Computed values

Q: What does HSE06 give for K8Sr8Sn8HCl39 (P1)?
A: The calculated band gap with SOC is 3.54 eV.

Task: estimate the HSE06 result for Sr8Sn8HF31 (P1).
Answer: calculated band gap with SOC 4.51 eV

Q: What does HSE06 give for Ti13W2O32 (C2)?
A: The calculated band gap with SOC is 3.93 eV.

Task: estimate the r2SCANh result for Zn16PdTi15O48 (R3).
Answer: calculated band gap with SOC 3.33 eV, crystallographic density D_x 5.34 g/cc and decomposition energy (negative if stable) 15 meV per atom

Task: estimate the r2SCANh result for Ga23Sn6IrO48 (P1).
Answer: calculated band gap with SOC 1.06 eV, crystallographic density D_x 6.05 g/cc and decomposition energy (negative if stable) 22 meV per atom

Q: What does HSE06 give for Li12Nb2Sb2O15(O2) (Cm)?
A: The calculated band gap with SOC is 5.18 eV, the crystallographic density D_x is 4.20 g/cc and the decomposition energy (negative if stable) is 54 meV per atom.

Q: What does HSE06 give for TbTa3O9 (C2/m) (remark: 4f levels left out)?
A: The calculated band gap with SOC is 3.78 eV.

Task: estimate the HSE06 result for Cs4Rb8Cu12V7SbO32 (R3m).
Answer: calculated band gap with SOC 3.30 eV